DFT results

When CuCrSe2 (R3m, No. 160) (P = 15 GPa) is calculated with GGA-PBEsol, the lowest ω_opt(Γ) (< 0 if imaginary) is 103.6 cm-1.
When Cu3Au-type HfPt3 is calculated with SevenNet-0 (machine-learned potential), the lowest ω_opt(Γ) (< 0 if imaginary) is 50.04 cm-1.
We ran PET-OMat-S (machine-learned potential) on AlVO4 (F-43m, No. 216) and found that its lowest ω_opt(Γ) (< 0 if imaginary) is 67.53 cm-1.
When In2TeSe (Cm, No. 8) is calculated with optB88-vdW (remark: doubtful: it relaxed to a cell whose proportions differ from the given one's by over 8%), the lowest ω_opt(Γ) (< 0 if imaginary) is 49.36 cm-1.
When Li5Pt (P-62m, No. 189) is calculated with vdW-DF3-opt2, the lowest ω_opt(Γ) (< 0 if imaginary) is 131.2 cm-1.
When AuCl (I41/amd) is calculated with GGA-PBEsol, the lowest ω_opt(Γ) (< 0 if imaginary) is 33.11 cm-1.
When In2Ga5P6Sb (R3m) is calculated with GGA-PBEsol, the lowest ω_opt(Γ) (< 0 if imaginary) is 31.51 cm-1.
We ran GGA-PBEsol on Rb3As (Fm-3m, No. 225) and found that its lowest ω_opt(Γ) (< 0 if imaginary) is 48.91 cm-1.
When PbCd5Se6 (R3, No. 146) is calculated with GGA-PBEsol, the lowest ω_opt(Γ) (< 0 if imaginary) is 27.08 cm-1.
When AgHfPd (P4/nmm, No. 129) is calculated with SevenNet-l3i5 (machine-learned potential), the lowest ω_opt(Γ) (< 0 if imaginary) is 65.00 cm-1.
We ran GGA-PBEsol on Cu4TiTe4 (I-42m) (+1.5% uniaxial strain along [110]) and found that its lowest ω_opt(Γ) (< 0 if imaginary) is 61.77 cm-1.
We ran PET-OMAD-S (machine-learned potential) on SrRuIrAs2 (I-4m2, No. 119) and found that its lowest ω_opt(Γ) (< 0 if imaginary) is 90.43 cm-1.
When AgCd2InSe2S2 (Fmm2, No. 42) is calculated with r²SCAN, the lowest ω_opt(Γ) (< 0 if imaginary) is 36.96 cm-1.
When Cd2Be2S3Se (R3m, No. 160) (uniaxially strained by -0.5% along [1-100]) is calculated with GGA-PBEsol, the lowest ω_opt(Γ) (< 0 if imaginary) is 32.86 cm-1, the ⟨ε_∞⟩ is 6.151 and the isotropically averaged refractive index n(λ → ∞) is 2.480.
We ran HSE on Cu3Au-type Pt3Sn (biaxially strained by +1% in the (111) plane) and found that its lowest ω_opt(Γ) (< 0 if imaginary) is 87.70 cm-1.
When GeZr2TiO8 (Cmm2, No. 35) is calculated with GGA-PBEsol, the lowest ω_opt(Γ) (< 0 if imaginary) is 36.45 cm-1.
We ran GGA-PBEsol on HgGa4As4Se (R3m, No. 160) and found that its lowest ω_opt(Γ) (< 0 if imaginary) is 23.37 cm-1 and its lattice thermal conductivity κ_⊥ (normal to c) at 300 K is 5.290 W/mK.
We ran GGA-PBEsol on Rb2SrMgBi2 (P-4m2) (on the lattice of Cs2SrMgBi2) and found that its lowest ω_opt(Γ) (< 0 if imaginary) is 42.72 cm-1.
When RbInSe (Cmcm, No. 63) is calculated with GGA-PBEsol, the lowest ω_opt(Γ) (< 0 if imaginary) is 41.29 cm-1.
When RhIn2 (Fm-3m, No. 225) is calculated with r²SCAN, the lowest ω_opt(Γ) (< 0 if imaginary) is 142.3 cm-1.
When Co2ZnGe2 (P-3m1) (on the lattice of Co2SiGe2) is calculated with HISS, the lowest ω_opt(Γ) (< 0 if imaginary) is 160.1 cm-1.
We ran SevenNet-0 (machine-learned potential) on NaCuHgGeSSe3 (P1, No. 1) and found that its lowest ω_opt(Γ) (< 0 if imaginary) is 25.67 cm-1.
When Mo3Rh2Pt (P4/mmm, No. 123) is calculated with HSE, the lowest ω_opt(Γ) (< 0 if imaginary) is 88.95 cm-1.
We ran rVV10 on h-BN (P63/mmc) (+1.5% shear strain between [0001] and [1-100]) and found that its lowest ω_opt(Γ) (< 0 if imaginary) is 46.48 cm-1.